DFT results

When Ba2WMoO8 (space group I-4) is calculated with r2SCAN, the enthalpy of formation is -2.82 eV atom⁻¹.